Computed values

C3HfNbTa (#156), uniaxial strain ε = -1% along [0001] / DFT (PBEsol) / density of states within about 0.2 eV of the Fermi level: 0.273 states/eV per atom
Si7C3 (Imm2) / GFN1-xTB (tight binding) / density of states within about 0.2 eV of the Fermi level: 0.259 states/eV per atom
CdHg2 (#191) / DFT (PBEsol) / density of states within about 0.2 eV of the Fermi level: 0.316 states/eV per atom / Drude plasma energy (mean over directions): 8.902 eV / Drude plasma energy (in the basal plane): 8.788 eV / Drude plasma energy (along c): 9.126 eV / resistivity times mean free path, ρλ (mean over directions): 9.227 10⁻¹⁶ Ω m² / resistivity times mean free path, ρλ (in the basal plane): 9.758 10⁻¹⁶ Ω m²
TiMoSeS (P3m1), +0.75% uniaxial strain along [11-20] / DFT (PBEsol) / density of states within about 0.2 eV of the Fermi level: 0.703 states/eV per atom / mean Fermi velocity: 3.762 10⁵ m/s / energy relative to the unstrained cell: 0.434 meV/atom / uniaxial stress, positive in tension: 1.296 GPa